We ran r2SCAN+rVV10 on SbPO4 (antimony phosphate) [P21/m, monoclinic] and found that its harmonic average of the effective mass of holes over crystal directions is 0.916 m₀. We ran r2SCAN meta-GGA on LaY2H6F3 [R-3m, rhombohedral] (remark: doubtful) and found that its harmonic average of the effective mass of holes over crystal directions is 0.230 m₀. When BeTe (beryllium telluride) [F-43m, cubic] is calculated with PBE+D3(BJ), the harmonic average of the effective mass of holes over crystal directions is 0.278 m₀. We ran DFT-LDA on KLaTi2O6 [I-42m, tetragonal] (remark: doubtful) and found that its harmonic average of the effective mass of holes over crystal directions is 1.156 m₀. When ScIn2AlO6 [R3, rhombohedral] is calculated with WC (remark: doubtful), the harmonic average of the effective mass of holes over crystal directions is 2.439 m₀. We ran DFT-LDA on In2SeS [R3m, rhombohedral] and found that its harmonic average of the effective mass of holes over crystal directions is 0.193 m₀. When SnSiO4 [Pnc2, orthorhombic] is calculated with DFT (PBEsol) (remark: doubtful), the harmonic average of the effective mass of holes over crystal directions is 1.862 m₀. We ran r2SCAN meta-GGA on Cd4HgZnSe3Te3 [Cm, monoclinic] and found that its harmonic average of the effective mass of holes over crystal directions is 0.189 m₀ and its ΔH_mix relative to Cd5ZnSe3Te3 (Cm) and Hg5ZnSe3Te3 (Cm) is 5.997 meV/atom. We ran DFT-LDA on Pb6Se2STe3 [Cm] (remark: doubtful) and found that its harmonic average of the effective mass of holes over crystal directions is 0.121 m₀. We ran DFT-LDA on an atomically thin sheet of PtS2 (platinum disulfide) [P-3m1, trigonal] (3L) and found that its harmonic average of the effective mass of holes over crystal directions is 0.648 m₀. When BiSbSeTe2 [R3m, rhombohedral] is calculated with optB88-vdW (remark: doubtful: the gap is so narrow that the bands may be inverted), the harmonic average of the effective mass of holes over crystal directions is 0.123 m₀. We ran DFT (PBEsol) on HfPbSi4N8 [P1, triclinic] and found that its harmonic average of the effective mass of holes over crystal directions is 1.165 m₀. When Ag4WO4 [I4/mmm] is calculated with DFT-LDA (remark: doubtful), the harmonic average of the effective mass of holes over crystal directions is 0.264 m₀. When Sb2Te3 (antimony telluride) [Pnma, orthorhombic] is calculated with PBE+D3(BJ), the harmonic average of the effective mass of holes over crystal directions is 1.128 m₀. Measurements on Sb2Te3 (R-3m) find a hole mass of 0.34 m_e (300 K). We ran DFT (PBEsol) on SnPtS4 [P2/m, monoclinic] and found that its harmonic average of the effective mass of holes over crystal directions is 0.459 m₀. We ran DFT (PBE) on In2Ga2AlAs5 [Imm2, orthorhombic] (remark: doubtful: the gap is so narrow that the bands may be inverted) and found that its harmonic average of the effective mass of holes over crystal directions is 0.053 m₀. We ran DFT-LDA on In4Al2B2SbAs7 [Amm2] (remark: doubtful: the gap is so narrow that the bands may be inverted) and found that its harmonic average of the effective mass of holes over crystal directions is 0.068 m₀. We ran PBE+D3 on Al4P3As [R3m] and found that its harmonic average of the effective mass of holes over crystal directions is 0.336 m₀. We ran DFT-LDA on Li9PN2 [R-3m] and found that its harmonic average of the effective mass of holes over crystal directions is 1.095 m₀. We ran r2SCAN meta-GGA on TiSiO4 (titanium orthosilicate) [C2, monoclinic] (remark: doubtful) and found that its harmonic average of the effective mass of holes over crystal directions is 1.727 m₀. When InScZnO4 [R3m, rhombohedral] is calculated with PW91, the harmonic average of the effective mass of holes over crystal directions is 0.849 m₀. When In2GaAlO6 [Cm, monoclinic] is calculated with DFT-LDA (remark: doubtful), the harmonic average of the effective mass of holes over crystal directions is 8.444 m₀. We ran r2SCAN meta-GGA on ScInO3 [R32] and found that its harmonic average of the effective mass of holes over crystal directions is 1.439 m₀. We ran DFT-LDA on HfZrN2I2 [R3m, rhombohedral] and found that its harmonic average of the effective mass of holes over crystal directions is 0.603 m₀. We ran DFT (PBEsol) on Li2Nb2N3F3 [C2, monoclinic] (remark: doubtful) and found that its harmonic average of the effective mass of holes over crystal directions is 1.138 m₀. We ran PBE+D3(BJ) on In9Al2GaTe3Se9 [P31m, trigonal] (remark: doubtful: the gap is so narrow that the bands may be inverted) and found that its harmonic average of the effective mass of holes over crystal directions is 0.297 m₀. We ran r2SCAN meta-GGA on a sheet of Mo3SeS2Te3 (remark: doubtful) and found that its harmonic average of the effective mass of holes over crystal directions is 6.678 m₀. When Al2Cl5F [I4/mmm] is calculated with DFT (PBEsol) (remark: doubtful), the harmonic average of the effective mass of holes over crystal directions is 0.793 m₀. When GaScSb2SeTe5 [Pm, monoclinic] is calculated with r2SCAN meta-GGA (remark: doubtful), the harmonic average of the effective mass of holes over crystal directions is 0.512 m₀. We ran r2SCAN+rVV10 on Na2Se2S [Cmc21, orthorhombic] and found that its harmonic average of the effective mass of holes over crystal directions is 1.263 m₀ and its ΔH_mix relative to Na2S3 (Cmc21) and Na2Se3 (Cmc21) is 29.11 meV/atom. When Mg9Zn2CdO12 [C2/m, monoclinic] is calculated with DFT (PBE), the harmonic average of the effective mass of holes over crystal directions is 1.076 m₀ and the ΔH_mix relative to Mg3ZnO4 (R-3m) and Mg3CdO4 (R-3m) is 10.82 meV/atom. We ran PBE+D3(BJ) on an atomically thin sheet of Ge2CO2 [I-4m2, tetragonal] (1L) (remark: doubtful) and found that its harmonic average of the effective mass of holes over crystal directions is 0.667 m₀.